First-principles data

Within r²SCAN+rVV10, Gd2CuO4 [I4/mmm, #139] is found to have a max. atomic moment of 6.84 μ_B, a volume magnetization μ_0M of 0.00 T and an energy of the lowest non-ferromagnetic order relative to the ferromagnetic state of -27 meV per magnetic atom.
Within r²SCAN+rVV10, K2CoO3 [Cmcm] is found to have a max. atomic moment of 2.75 μ_B, a volume magnetization μ_0M of 0.00 T and an energy of the lowest non-ferromagnetic order relative to the ferromagnetic state of -390 meV per magnetic atom.
Within DFT-r2SCAN, O1-CoO2 is found to have a max. atomic moment of 0.87 μ_B and a volume magnetization μ_0M of 0.00 T.
Within DFT-PBE, EuGe [Cmcm, #63] is found to have a max. atomic moment of 6.78 μ_B, a volume magnetization μ_0M of 1.58 T, a spin polarization ratio at the Fermi energy (absolute value) of 79 % and an energy of the lowest non-ferromagnetic order relative to the ferromagnetic state of 20 meV per magnetic atom.
Within DFT-r2SCAN, RaOs2O6 [Amm2, #38] is found to have a max. atomic moment of 0.95 μ_B, a volume magnetization μ_0M of 0.00 T and an energy of the lowest non-ferromagnetic order relative to the ferromagnetic state of -132 meV per magnetic atom.
Na2CuCdF7 [Imma, #74] was studied in DFT-HSE06, where its max. atomic moment equals 1.29 μ_B, its volume magnetization μ_0M equals 0.00 T and its energy of the lowest non-ferromagnetic order relative to the ferromagnetic state equals -120 meV per magnetic atom.
Cr2VWO8 [Immm, #71] was studied in r²SCAN+U, where its max. atomic moment equals 2.40 μ_B, its volume magnetization μ_0M equals 0.66 T and its energy of the lowest non-ferromagnetic order relative to the ferromagnetic state equals 3 meV per magnetic atom.
MgFe3Co3P4 [P-6m2] was studied in DFT-r2SCAN (remark: the magnetic order is undecided), where its max. atomic moment equals 1.59 μ_B, its volume magnetization μ_0M equals 0.22 T and its spin polarization ratio at the Fermi energy (absolute value) equals 17 %.
Cs2CoCl5 [P4/mmm, #123] was studied in r²SCAN+U+rVV10, where its max. atomic moment equals 2.10 μ_B, its volume magnetization μ_0M equals 0.00 T and its energy of the lowest non-ferromagnetic order relative to the ferromagnetic state equals -51 meV per magnetic atom.
Ce2ThO5 [R-3m, #166] was studied in DFT-r2SCAN, where its max. atomic moment equals 0.91 μ_B.
Within r²SCAN+U, ScWO4 [P21/c, #14] is found to have a max. atomic moment of 0.38 μ_B, a volume magnetization μ_0M of 0.00 T and an energy of the lowest non-ferromagnetic order relative to the ferromagnetic state of -25 meV per magnetic atom.
Within DFT-r2SCAN, Tl3MnFeTe4 [P1, #1] is found to have a max. atomic moment of 4.12 μ_B, a volume magnetization μ_0M of 0.00 T and an energy of the lowest non-ferromagnetic order relative to the ferromagnetic state of -277.4 meV per magnetic atom.
RbCuFeF7 [P4mm] was studied in DFT-r2SCAN, where its max. atomic moment equals 3.88 μ_B, its volume magnetization μ_0M equals 0.00 T and its energy of the lowest non-ferromagnetic order relative to the ferromagnetic state equals -213 meV per magnetic atom.
AgAuF5 [P-1, #2] was studied in DFT-r2SCAN, where its max. atomic moment equals 0.36 μ_B, its volume magnetization μ_0M equals 0.00 T and its energy of the lowest non-ferromagnetic order relative to the ferromagnetic state equals -40 meV per magnetic atom.
EuPdP [P63/mmc, #194] was studied in DFT-r2SCAN, where its max. atomic moment equals 6.68 μ_B, its volume magnetization μ_0M equals 1.26 T, its spin polarization ratio at the Fermi energy (absolute value) equals 83 % and its energy of the lowest non-ferromagnetic order relative to the ferromagnetic state equals 1 meV per magnetic atom.
LiFeBr4 [P21/c, #14] was studied in r²SCAN+rVV10, where its max. atomic moment equals 3.76 μ_B, its volume magnetization μ_0M equals 0.00 T and its energy of the lowest non-ferromagnetic order relative to the ferromagnetic state equals -10 meV per magnetic atom.